DFT results

When the Ti-Au-Zn compound TiAuZn$_{6}$ (P4/mmm) is calculated with r²SCAN, the mean atoms-in-molecules (AIM) basin volume for Ti is 11.4 Å3, the mean atoms-in-molecules (AIM) basin volume for Au is 20.8 Å3 and the mean atoms-in-molecules (AIM) basin volume for Zn is 14.2 Å3.

When C12H10Cl2N2Zn (P-1) is calculated with r²SCAN+rVV10, the mean atoms-in-molecules (AIM) basin volume for N is 13.4 Å3, the mean atoms-in-molecules (AIM) basin volume for H is 6.2 Å3, the mean atoms-in-molecules (AIM) basin volume for Zn is 12.1 Å3, the mean atoms-in-molecules (AIM) basin volume for C is 10.1 Å3 and the mean atoms-in-molecules (AIM) basin volume for Cl is 32.8 Å3.

When the La-Ag-Zn compound La$_{2}$Ag$_{2}$Zn$_{15}$ (R$\bar{3}$m) is calculated with r²SCAN, the mean atoms-in-molecules (AIM) basin volume for La is 22.3 Å3, the mean atoms-in-molecules (AIM) basin volume for Ag is 18.6 Å3 and the mean atoms-in-molecules (AIM) basin volume for Zn is 15.6 Å3.

When Ca5ScIn6 (Immm) is calculated with r²SCAN, the mean atoms-in-molecules (AIM) basin volume for Ca is 15.5 Å3, the mean atoms-in-molecules (AIM) basin volume for Sc is 14.3 Å3 and the mean atoms-in-molecules (AIM) basin volume for In is 39.0 Å3.

When lead ruthenium oxide (Pb$_{3}$RuO$_{7}$) (Cmmm) is calculated with r²SCAN, the mean atoms-in-molecules (AIM) basin volume for Pb is 17.3 Å3, the mean atoms-in-molecules (AIM) basin volume for Ru is 10.1 Å3 and the mean atoms-in-molecules (AIM) basin volume for O is 13.0 Å3.

When the Rb-Ag-Bi compound Rb$_{2}$AgBi (Cmcm) is calculated with r²SCAN+rVV10, the mean atoms-in-molecules (AIM) basin volume for Rb is 32.1 Å3, the mean atoms-in-molecules (AIM) basin volume for Ag is 35.9 Å3 and the mean atoms-in-molecules (AIM) basin volume for Bi is 53.6 Å3.

When C$_{12}$H$_{16}$MgO$_{8}$ (P2$_{1}$/c) is calculated with r²SCAN+rVV10, the mean atoms-in-molecules (AIM) basin volume for Mg is 4.6 Å3, the mean atoms-in-molecules (AIM) basin volume for H is 5.6 Å3, the mean atoms-in-molecules (AIM) basin volume for C is 9.0 Å3 and the mean atoms-in-molecules (AIM) basin volume for O is 14.4 Å3.

We ran r²SCAN on the Ba-Al compound Ba$_{5}$Al (P4/mmm) and found that its mean atoms-in-molecules (AIM) basin volume for Ba is 57.2 Å3 and its mean atoms-in-molecules (AIM) basin volume for Al is 51.6 Å3.

We ran r²SCAN on lithium calcium aluminum nitride (LiCaAl$_{3}$N$_{4}$) (I4$_{1}$/a) and found that its mean atoms-in-molecules (AIM) basin volume for Li is 3.0 Å3, its mean atoms-in-molecules (AIM) basin volume for Ca is 12.1 Å3, its mean atoms-in-molecules (AIM) basin volume for Al is 3.8 Å3 and its mean atoms-in-molecules (AIM) basin volume for N is 18.3 Å3.

We ran r²SCAN+rVV10 on Cs2Cu2HfTe4 (C222) and found that its mean atoms-in-molecules (AIM) basin volume for Cs is 37.3 Å3, its mean atoms-in-molecules (AIM) basin volume for Cu is 17.1 Å3, its mean atoms-in-molecules (AIM) basin volume for Hf is 16.4 Å3 and its mean atoms-in-molecules (AIM) basin volume for Te is 42.6 Å3.

We ran r²SCAN on the Fe-Al compound FeAl$_{6}$ (Cmcm) and found that its mean atoms-in-molecules (AIM) basin volume for Fe is 31.4 Å3 and its mean atoms-in-molecules (AIM) basin volume for Al is 11.9 Å3.

We ran r²SCAN on α-NaVO3 (C2/c) and found that its mean atoms-in-molecules (AIM) basin volume for Na is 8.5 Å3, its mean atoms-in-molecules (AIM) basin volume for V is 7.6 Å3 and its mean atoms-in-molecules (AIM) basin volume for O is 17.7 Å3.

We ran r²SCAN on the V-Ir-Pt compound V$_{3}$IrPt$_{2}$ (Imma) and found that its mean atoms-in-molecules (AIM) basin volume for V is 9.6 Å3, its mean atoms-in-molecules (AIM) basin volume for Ir is 18.3 Å3 and its mean atoms-in-molecules (AIM) basin volume for Pt is 18.5 Å3.

We ran r²SCAN+U on calcium hafnium vanadium oxide (Ca$_{2}$HfVO$_{6}$) (P2$_{1}$/c) and found that its mean atoms-in-molecules (AIM) basin volume for Ca is 11.5 Å3, its mean atoms-in-molecules (AIM) basin volume for Hf is 9.7 Å3, its mean atoms-in-molecules (AIM) basin volume for V is 6.8 Å3 and its mean atoms-in-molecules (AIM) basin volume for O is 13.0 Å3.

We ran r²SCAN on the Sr-Ni-Cu compound Sr$_{2}$NiCu$_{3}$ (Fmmm) and found that its mean atoms-in-molecules (AIM) basin volume for Sr is 19.5 Å3, its mean atoms-in-molecules (AIM) basin volume for Ni is 22.5 Å3 and its mean atoms-in-molecules (AIM) basin volume for Cu is 22.3 Å3.

When barium cerium zinc silicide (BaCeZn$_{2}$Si$_{2}$) (P$\bar{3}$m1) is calculated with r²SCAN, the mean atoms-in-molecules (AIM) basin volume for Ba is 28.9 Å3, the mean atoms-in-molecules (AIM) basin volume for Ce is 21.9 Å3, the mean atoms-in-molecules (AIM) basin volume for Zn is 19.7 Å3 and the mean atoms-in-molecules (AIM) basin volume for Si is 27.2 Å3.

We ran r²SCAN on the La-Co-In compound La$_{6}$CoIn$_{2}$ (C2/m) and found that its mean atoms-in-molecules (AIM) basin volume for La is 28.8 Å3, its mean atoms-in-molecules (AIM) basin volume for Co is 20.4 Å3 and its mean atoms-in-molecules (AIM) basin volume for In is 46.6 Å3.

We ran r²SCAN on the Ba-Sr-Pt compound BaSrPt$_{2}$ (Amm2) and found that its mean atoms-in-molecules (AIM) basin volume for Ba is 26.6 Å3, its mean atoms-in-molecules (AIM) basin volume for Sr is 20.0 Å3 and its mean atoms-in-molecules (AIM) basin volume for Pt is 32.7 Å3.

We ran r²SCAN on the Ca-Y-In compound CaY$_{3}$In$_{4}$ (R$\bar{3}$m) and found that its mean atoms-in-molecules (AIM) basin volume for Ca is 14.8 Å3, its mean atoms-in-molecules (AIM) basin volume for Y is 18.8 Å3 and its mean atoms-in-molecules (AIM) basin volume for In is 35.9 Å3.

We ran r²SCAN+rVV10 on copper indium chromium telluride (CuInCrTe$_{3}$) (P2$_{1}$/m) and found that its mean atoms-in-molecules (AIM) basin volume for Cu is 13.9 Å3, its mean atoms-in-molecules (AIM) basin volume for In is 24.5 Å3, its mean atoms-in-molecules (AIM) basin volume for Cr is 12.4 Å3 and its mean atoms-in-molecules (AIM) basin volume for Te is 33.7 Å3.

We ran r²SCAN on CsKGa2H8 (R-3) and found that its mean atoms-in-molecules (AIM) basin volume for Cs is 39.3 Å3, its mean atoms-in-molecules (AIM) basin volume for K is 23.8 Å3, its mean atoms-in-molecules (AIM) basin volume for Ga is 18.3 Å3 and its mean atoms-in-molecules (AIM) basin volume for H is 14.3 Å3.

When the Ta-Fe-Pd compound Ta$_{2}$FePd (P4/mmm) is calculated with r²SCAN, the mean atoms-in-molecules (AIM) basin volume for Ta is 14.8 Å3, the mean atoms-in-molecules (AIM) basin volume for Fe is 13.2 Å3 and the mean atoms-in-molecules (AIM) basin volume for Pd is 18.2 Å3.

We ran r²SCAN+rVV10 on C$_{9}$H$_{11}$ClCu$_{2}$O$_{10}$ (Cmcm) and found that its mean atoms-in-molecules (AIM) basin volume for Cu is 10.3 Å3, its mean atoms-in-molecules (AIM) basin volume for H is 3.1 Å3, its mean atoms-in-molecules (AIM) basin volume for C is 9.0 Å3, its mean atoms-in-molecules (AIM) basin volume for O is 16.4 Å3 and its mean atoms-in-molecules (AIM) basin volume for Cl is 28.4 Å3.

When calcium manganese silicide (Ca$_{3}$Mn$_{4}$Si$_{4}$) (I$\bar{4}$3m) is calculated with r²SCAN, the mean atoms-in-molecules (AIM) basin volume for Ca is 14.8 Å3, the mean atoms-in-molecules (AIM) basin volume for Mn is 14.9 Å3 and the mean atoms-in-molecules (AIM) basin volume for Si is 28.5 Å3.

When the Y-Sn compound Y$_{5}$Sn$_{13}$ (Immm) is calculated with r²SCAN, the mean atoms-in-molecules (AIM) basin volume for Y is 17.2 Å3 and the mean atoms-in-molecules (AIM) basin volume for Sn is 29.9 Å3.

When Ti4InC (Cmcm) is calculated with r²SCAN, the mean atoms-in-molecules (AIM) basin volume for Ti is 13.0 Å3, the mean atoms-in-molecules (AIM) basin volume for In is 28.4 Å3 and the mean atoms-in-molecules (AIM) basin volume for C is 14.3 Å3.

We ran r²SCAN on Pd5Cu2Ag2 (P-1) and found that its mean atoms-in-molecules (AIM) basin volume for Pd is 15.7 Å3, its mean atoms-in-molecules (AIM) basin volume for Cu is 11.8 Å3 and its mean atoms-in-molecules (AIM) basin volume for Ag is 15.2 Å3.

We ran r²SCAN+rVV10 on copper gold aluminum telluride (CuAuAl$_{2}$Te$_{4}$) (Pmn2$_{1}$) and found that its mean atoms-in-molecules (AIM) basin volume for Cu is 16.8 Å3, its mean atoms-in-molecules (AIM) basin volume for Au is 28.6 Å3, its mean atoms-in-molecules (AIM) basin volume for Al is 8.7 Å3 and its mean atoms-in-molecules (AIM) basin volume for Te is 40.7 Å3.

When Cs2CdPdCl6 (I4/mmm) is calculated with r²SCAN+rVV10, the mean atoms-in-molecules (AIM) basin volume for Cs is 36.6 Å3, the mean atoms-in-molecules (AIM) basin volume for Cd is 16.0 Å3, the mean atoms-in-molecules (AIM) basin volume for Pd is 16.7 Å3 and the mean atoms-in-molecules (AIM) basin volume for Cl is 29.1 Å3.

When LaCo6Zn6 (Immm) is calculated with r²SCAN, the mean atoms-in-molecules (AIM) basin volume for La is 19.6 Å3, the mean atoms-in-molecules (AIM) basin volume for Co is 13.3 Å3 and the mean atoms-in-molecules (AIM) basin volume for Zn is 13.8 Å3.

When CdOH (C2/m) is calculated with r²SCAN+rVV10, the mean atoms-in-molecules (AIM) basin volume for Cd is 22.4 Å3, the mean atoms-in-molecules (AIM) basin volume for O is 14.8 Å3 and the mean atoms-in-molecules (AIM) basin volume for H is 2.7 Å3.

When C16H16O5 (C2) is calculated with r²SCAN+rVV10, the mean atoms-in-molecules (AIM) basin volume for C is 8.2 Å3, the mean atoms-in-molecules (AIM) basin volume for H is 5.9 Å3 and the mean atoms-in-molecules (AIM) basin volume for O is 16.4 Å3.